DFT results

According to r2SCAN+D3(BJ), monoclinic Br<sub>4</sub>Cl<sub>2</sub>InLu [C2] has a directional harmonic mean hole mass ⟨1/m<sub>h</sub>*⟩⁻¹ of 1.427 mₑ.
According to DFT-PBEsol, NaMgYI6 [P312] (same cell size and shape as NaMgBiI6) has a directional harmonic mean hole mass ⟨1/m<sub>h</sub>*⟩⁻¹ of 0.887 mₑ, a Voigt–Reuss–Hill shear modulus of 6.40 GPa, a Hill-averaged Young's modulus of 16.60 GPa, a C<sub>11</sub> of 27.76 GPa and a C<sub>12</sub> of 12.25 GPa.
At the EV93 level, hexagonal Xe (xenon) [P6<sub>3</sub>/mmc] (at 4.5 GPa) shows a directional harmonic mean hole mass ⟨1/m<sub>h</sub>*⟩⁻¹ of 1.028 mₑ.
According to rMS-RPBEl, monoclinic CF<sub>2</sub>OS [P2<sub>1</sub>/c] (remark: doubtful) has a directional harmonic mean hole mass ⟨1/m<sub>h</sub>*⟩⁻¹ of 3.320 mₑ.
At the DFT (r2SCAN) level, trigonal La<sub>6</sub>O<sub>6</sub>S<sub>2</sub>Se [P-31m] shows a directional harmonic mean hole mass ⟨1/m<sub>h</sub>*⟩⁻¹ of 1.313 mₑ, a Voigt–Reuss–Hill shear modulus of 52.07 GPa, a Hill-averaged Young's modulus of 133.6 GPa, a C<sub>11</sub> of 164.9 GPa and a C<sub>12</sub> of 74.03 GPa.
At the DFT (r2SCAN) level, InVO4 [Cmcm] (+3% biaxial strain in the (001) plane, other dimensions held) shows a directional harmonic mean hole mass ⟨1/m<sub>h</sub>*⟩⁻¹ of 2.082 mₑ, an E<sub>strain</sub> of 17.02 meV/atom and an avg. in-plane stress (+ = tension) of 6.428 GPa.
According to rev-vdW-DF2, trigonal S<sub>7</sub>SnY<sub>4</sub> [P-3m1] has a directional harmonic mean hole mass ⟨1/m<sub>h</sub>*⟩⁻¹ of 1.218 mₑ.
At the DFT (r2SCAN) level, Rb2CuAuCl2Br4 [I4/mmm] shows a directional harmonic mean hole mass ⟨1/m<sub>h</sub>*⟩⁻¹ of 0.261 mₑ.
At the r2SCAN+D3(BJ) level, monoclinic C<sub>10</sub>H<sub>6</sub>O<sub>6</sub> [C2/c] (at 1.5 GPa) (remark: doubtful) shows a directional harmonic mean hole mass ⟨1/m<sub>h</sub>*⟩⁻¹ of 2.320 mₑ.
According to MS2, Ba2TlPCl2 [P-6m2] (+4.5% biaxial strain in the (0001) plane, other dimensions held) (remark: doubtful) has a directional harmonic mean hole mass ⟨1/m<sub>h</sub>*⟩⁻¹ of 3.907 mₑ.
At the r2SCAN+D3(BJ) level, triclinic C<sub>18</sub>H<sub>10</sub>Cl<sub>2</sub>O<sub>2</sub>S<sub>2</sub> [P-1] (remark: doubtful) shows a directional harmonic mean hole mass ⟨1/m<sub>h</sub>*⟩⁻¹ of 5.751 mₑ.
According to rVV10, triclinic C<sub>7</sub>H<sub>3</sub>ClN<sub>2</sub>O<sub>2</sub> [P-1] (remark: doubtful) has a directional harmonic mean hole mass ⟨1/m<sub>h</sub>*⟩⁻¹ of 3.870 mₑ.
According to EV93, AgCdSbS4 [I-4] (on the lattice of AgCdPS4) has a directional harmonic mean hole mass ⟨1/m<sub>h</sub>*⟩⁻¹ of 1.083 mₑ.
According to r2SCAN+D3(BJ), triclinic C<sub>7</sub>H<sub>7</sub>BrO<sub>4</sub> [P-1] (remark: doubtful) has a directional harmonic mean hole mass ⟨1/m<sub>h</sub>*⟩⁻¹ of 4.253 mₑ.
At the DFT (LDA) level, triclinic C<sub>4</sub>H<sub>12</sub>Sb<sub>10</sub>S<sub>8</sub> [P-1] (at 2 GPa) shows a directional harmonic mean hole mass ⟨1/m<sub>h</sub>*⟩⁻¹ of 1.774 mₑ.
According to rev-vdW-DF2, monoclinic O (oxygen) [C2/m] (at 3 GPa) (remark: doubtful) has a directional harmonic mean hole mass ⟨1/m<sub>h</sub>*⟩⁻¹ of 1.355 mₑ.